First-principles data

Zr2TiGaC (Cmcm, #63) by TM (remark: doubtful: it includes the strain energy of another functional's geometry) → formation energy -0.73 eV/atom
Sr4NiS6 (R-3c, #167) by optPBE-vdW (remark: doubtful: it includes the strain energy of another functional's geometry) → formation energy -1.70 eV/atom
Ba2Pt (R-3m) by SevenNet-l3i5 (machine-learned potential) → formation energy -0.73 eV/atom
Nb3VRh4In2 (Amm2) by DFT-r2SCAN → formation energy -0.39 eV/atom
Sc7Hf2 (P-31m, #162) by DFT-r2SCAN → formation energy 0.07 eV/atom
Ge2SnSiO8 (Imm2, #44) by DFT-PBEsol → formation energy -1.97 eV/atom
ScZrBi (P4/nmm, #129) by DFT-HSE06 (remark: doubtful: it includes the strain energy of another functional's geometry) → formation energy -0.61 eV/atom
Ir2CoAl4 (R-3m, #166) by SevenNet-l3i5 (machine-learned potential) → formation energy -0.81 eV/atom